First-principles data

HfV<sub>2</sub>C<sub>2</sub> (R-3m) was studied in HSE06, where its formation energy equals -0.68 eV/atom. SrBi<sub>2</sub>O<sub>6</sub> (P-31m) ((10-10)-plane biaxial strain: +4.5%, cell clamped out of plane) was studied in PBEsol, where its lowest optical phonon at the zone centre (negative if imaginary) equals 68.98 cm⁻¹. Within DD-RSH-CAM, Li<sub>2</sub>TiN<sub>2</sub> (P-3m1) is found to have a computed band gap of 2.21 eV. Within r²SCAN, Sn<sub>2</sub>PbSi (P-6m2) (-3% [0001] uniaxial strain, lateral dimensions fixed) is found to have an energy relative to the unstrained cell of 9.103 meV/atom and a uniaxial stress, positive in tension of -3.145 GPa. Within MS-PBEl, Fe<sub>2</sub>Co<sub>3</sub>Ge (P-3m1) (uniaxially strained by -2% along [0001]) is found to have a density of states within about 0.2 eV of the Fermi level of 0.398 states/eV per atom, a spin polarisation near the Fermi level of -16.56 % and a largest spin moment on one atom of 2.981 μB. Cs<sub>2</sub>RuClBr<sub>5</sub> (I4mm) was studied in PET-OMat-S (machine-learned potential) (remark: without LO-TO splitting), where its highest zone-center phonon frequency equals 282 cm-1. Within BEEF-vdW, FeCo<sub>2</sub>Mg<sub>4</sub> (I4/mmm) (in the FeCo<sub>2</sub>Al<sub>4</sub> lattice) is found to have a computed band gap of 0.00 eV. Within PET-MAD-S 1.6 (machine-learned potential), Sr2AgAuBi2 (Cm) is found to have a bulk modulus of 40 GPa. Within AM05, Ti2V3Ni (R-3m) is found to have a volume of 13.8 Å³/atom. Within r²SCAN, ZnCd<sub>3</sub>O<sub>4</sub> (P-43m) is found to have a density of 6.372 g/cm³, a mean distance to the nearest neighbour of 2.067 Å, a lattice constant a of 4.954 Å, a mean distance from Zn to its 4 nearest neighbours of 1.985 Å and a mean distance from Cd to its 4 nearest neighbours of 2.204 Å. KGaGe (P63/mmc) was studied in SevenNet-0+D3(BJ) (machine-learned potential), where its elastic constant C44 equals 6.92 GPa, its Poisson's ratio (Hill average) equals 0.316, its longitudinal speed of sound in a polycrystal equals 3.437 km/s, its transverse speed of sound in a polycrystal equals 1.783 km/s and its elastic Debye temperature equals 196.2 K. Within LDA, Ti2WPt (Fm-3m) is found to have a volume of 14.7 Å³/atom.